Formula  Symmetry  System  observed  Functional  Remark  Result
BaTiPb2O6  P4mm  -  -  DFT-PBEsol  -  formation energy -2.1 eV per atom
CaAg5AlGa  Cmcm  on the lattice of CaPd5AlGa  -  DFT-r2SCAN  -  mean NN distance 2.705 Å; average first-shell bond length around the Ag site 2.875 Å
C8H6N2O2Te4  P-1  -1% biaxial strain in the (010) plane  -  v2-sregTM  -  density of states within about 0.4 eV of the Fermi energy 0.090 states/eV per atom
ZnInGeAs3  Cm  -1.5% biaxial strain in the (001) plane  -  DFT-HSE06  doubtful  calculated smallest valence-to-conduction band gap at the same k-point 0.357 eV
LiCd2GaSe3S  Cc  -  -  DFT-r2SCAN  -  direction-averaged hole mass mh (harmonic mean) 0.455 mₑ; relative energy vs. the Cm ordering with 67% heteroatomic pairs 40.84 meV per atom
CuGa3As2Se2  P-4m2  -  -  DFT-r2SCAN  -  formation energy -0.5 eV per atom
WGeO4  Pnna  +1% biaxial strain in the (001) plane  -  DFT-PBEsol  -  strain-induced change in total energy 1.260 meV per atom; mean biaxial stress (tension positive) 1.726 GPa
InGaP2  P3m1  -1.5% biaxial strain in the (0001) plane  InGaP2 (phase not stated): band gap 1.83 eV (p-type layer in tandem cell)  r²SCAN-L  -  calculated bandgap energy 0.9 eV